Simulation summary

detailed balance with unit sticking on rev-vdW-DF2 predicts that CH3C(CH3)O on Ir(111) (remark: this method missed its lab check on binding energies) has a log₁₀ of the desorption rate coefficient in s⁻¹ at 200 °C of 10.6, a log₁₀ of the desorption rate coefficient in s⁻¹ at 300 °C of 12.0 and a log₁₀ of the desorption rate coefficient in s⁻¹ at 400 °C of 13.0.
ωB97M-V//ωB97X-D3(BJ) predicts that the gas-phase DEA reaction e⁻ + CrS → Cr⁻ + S (remark: not checked against measurements; spin-contaminated) has a thermochemical threshold at 0 K of 2.54 eV.
PBEsol (partly with r2SCAN force constants) + T-matrix and Boltzmann transport predicts that the Cr_i defect in Si (1 × 10^20 defects per cm^3, each with charge +1 and 5 unpaired electrons, no phonon scattering by free carriers) (remark: the same calculation in r2SCAN missed its lab check on dopants that give free carriers; leaves out scattering by the defect's spin or reorientation) has a lattice thermal conductivity κL at 300 K with the defect modeled as a massless force-constant perturbation of 111 W/(m·K).
ωB97M-V//ωB97X-D3(BJ) predicts that the gas-phase dissociative ionization e⁻ + Ru(chd)(CO) → Ru(CO) + chd⁺ + 2 e⁻ (chd: 1,3-cyclohexadiene) (remark: not checked against measurements) has a thermochemical threshold at 0 K of 10.40 eV.
RPBE//rev-vdW-DF2 gives the surface dissociation step HCN* + * → CN* + H* on Ni/Si-terminated NiSi(111) (remark: not checked against measurements) a reaction energy E_rxn, non-interacting separate adsorbates of 0.12 eV.
ωB97M-V//ωB97X-D3(BJ) predicts that O-atom loss on electron ionization of gaseous InOBr (products: InBr⁺ + O + 2 e⁻) (remark: not checked against measurements) has a thermochemical threshold at 0 K of 11.33 eV.
LAK gives FeSi-type GaPt (after r2SCAN structural relaxation) a ρ₀λ product (constant mean free path approximation) of 27.4 ×10⁻¹⁶ Ω m².
DFT-r2SCAN gives carbon at the coincidence-lattice interface between Cu(111) and the Al-terminated (0001) face of wurtzite-structure AlN (one impurity atom per 0.72 nm², near-coincidence match of 13:9 surface cells, in-plane rotation 13.9°, misfit accommodated by straining AlN -2.2% and -2.2%) (remark: not checked against measurements; an idealized interface, with no sites tried inside the AlN) a segregation energy at the most stable site, relative to an interstitial site in bulk Cu (negative = favorable segregation) of -0.74 eV.
r2SCAN+rVV10 gives a single Co adatom on the Mo(110) surface whose outermost layer is one-quarter Ni (remark: not checked against measurements; the added element's arrangement is assumed) a surface migration energy by the hopping mechanism, easiest direction of 0.761 eV and an exchange diffusion barrier with a surface atom of 1.020 eV.
ωB97M-V//ωB97X-D3(BJ) predicts that gaseous CHFCHCF2 (remark: not checked against measurements) has an adiabatic electron affinity (AEA) of 0.86 eV.
one-shot HSE06 on r2SCAN+rVV10 orbitals and geometries gives a freestanding HfO2 membrane with (011) faces and 8 cation layers, derived from the polar oIII polymorph (Pca2_1) (polar axis along c, 2 H2O adsorbed on each surface per 37 Å² cell) (remark: not checked against measurements; sensitive to the arrangement of H; the k-mesh can miss a band edge) an ionization energy at the positive polar face of 4.64 eV, an ionisation energy I of the surface with negative bound charge of 7.08 eV, an electron affinity of the positive polar surface of 0.78 eV, an electron affinity of the negative polar surface of 3.22 eV and a calculated energy band gap (counting any surface states) of 3.87 eV.
DFT-r2SCAN gives an O atom (bonded to 4 In; 3.93 Å from the defect) at an O vacancy holding one H (charge -1; as H on metal; the missing O was bonded to 3 In and 1 Zn; nearest metals In at 1.7 Å, In at 2.3 Å, In at 2.5 Å, In at 2.5 Å and Zn at 3.5 Å) in amorphous In-Zn-O with In:Zn = 1:1 (remark: such values missed their lab check; a learned potential made the glass; it may ionize in a larger cell; metals trap two of the electrons, and in HSE06 such forms are almost never as stable as charge +1) an oxygen-17 quadrupolar coupling C_Q of -1.39 MHz and an asymmetry parameter η of the electric field gradient tensor of 0.06.
RPBE-D3(0) on r2SCAN+rVV10 geometries predicts that one NO molecule on free-standing monolayer h-BN with a triangular nine-atom hole (six B and three N) whose 9 rim atoms each carry one H (remark: r2SCAN+rVV10 missed its lab check on the few such cases measured; partly strain, at r2SCAN+rVV10's lattice constant) has a barrier to pass through the sheet from its deepest physisorption well of 0.161 eV.
DFT-r2SCAN gives an In atom (bonded to 6 O; to 5 O without the defect; 3.50 Å from the defect) at an O vacancy holding one H (charge +1; as H on metal; the missing O was bonded to 4 In; nearest metals In at 2.0 Å, In at 2.1 Å, In at 2.2 Å, In at 2.8 Å and In at 3.7 Å) in amorphous In-Ga-Zn oxide (In:Ga:Zn = 4:1:1) (remark: such values missed their lab check, which had only other elements; a learned potential made the glass) a ¹¹⁵In NQCC (C_Q) of -211 MHz and an asymmetry parameter η of the electric field gradient tensor of 0.42.
ωB97X-D3(BJ) predicts that gaseous Mo(CO)4(NMe3)⁻ (doublet, anion of: tetracarbonyl(trimethylamine)molybdenum) has a max Hirshfeld ρ_spin on one CO ligand of 0.28 and a Hirshfeld spin population on the trimethylamine ligand of 0.08.
DD-RSH-CAM predicts that the As_Ti defect in tetragonal perovskite BaO3Ti (remark: the perfect host is probably unstable at 0 K) has a shortest As–O bond length, q = +1 of 1.74 Å, a magnitude of the As displacement from its lattice site for defect charge +1 of 0.13 Å, a shortest As–O bond length, q = -1 of 1.79 Å and a magnitude of the As displacement from its lattice site for defect charge -1 of 0.30 Å.